Calculated properties

α-quartz SiO2(0001) surface with 9.7 geminal OH groups per nm², etch step (*O)SiF3 + CH3F(g) → *OCH3 + SiF4(g) (CH3F breaking the last Si-O back bond; once the site has reacted with 1 HF), periodic slab with a lateral area of 1.44 nm²
functional: transition-state theory on RPBE//r2SCAN+rVV10
remark: r2SCAN+rVV10 missed its lab check on barriers; other bonds change too
log10 of the rate of passage through the TS in s⁻¹ per free site from the gas-phase reactant at 1 Torr and 25 °C: -77.9
log10 of the rate of passage through the TS in s⁻¹ per free site from the gas-phase reactant at 1 Torr and 250 °C: -44.0
log10 of the rate of passage through the TS in s⁻¹ per free site from the gas-phase reactant at 1 Torr and 600 °C: -25.8

β-Si3N4(0001) at surface densities of 6.0 F nm⁻² and 6.0 NH nm⁻², etch step (*N)SiF3 + HCl(g) → *NH + SiClF3(g) (HCl breaking the last Si-N back bond; once the site has reacted with 2 HF), periodic slab with a lateral area of 1.50 nm²
functional: transition-state theory on HSE06-D3(BJ)//r2SCAN+rVV10
remark: r2SCAN+rVV10 missed its lab check on barriers
log10 of the rate of passage through the TS in s⁻¹ per free site from the gas-phase reactant at 1 Torr and 25 °C: -17.0
log10 of the rate of passage through the TS in s⁻¹ per free site from the gas-phase reactant at 1 Torr and 250 °C: -8.7
log10 of the rate of passage through the TS in s⁻¹ per free site from the gas-phase reactant at 1 Torr and 600 °C: -4.3
log10 of the forward rate constant (s⁻¹) at 25 °C, starting from the adsorbed reactant: -12.5
log10 of the forward rate constant (s⁻¹) at 250 °C, starting from the adsorbed reactant: -2.5
log10 of the forward rate constant (s⁻¹) at 600 °C, starting from the adsorbed reactant: 2.8

H-terminated 4H-SiC(11-20), reaction SiH2Cl2(g) + H* → SiH2Cl* + HCl(g) (exchange with a surface group; the molecule's Si atom gives one of its own H atoms to the leaving group, and takes the surface's) at a surface Si atom, periodic cell with a 1.07 nm² cross section
functional: transition-state theory on HSE06-D3(BJ)//r2SCAN+rVV10 with a ωB97M-V cluster correction
remark: not checked against measurements; a lower path may exist
lg(r/s⁻¹) per vacant site for reaction from the gas phase at 1100 °C and 1 Torr: -5.7
lg(r/s⁻¹) per vacant site for reaction from the gas phase at 1350 °C and 1 Torr: -4.2
lg(r/s⁻¹) per vacant site for reaction from the gas phase at 1600 °C and 1 Torr: -3.0
log_10 k(1100 °C) for barrier crossing by the adsorbed reactant (k in s⁻¹): 3.3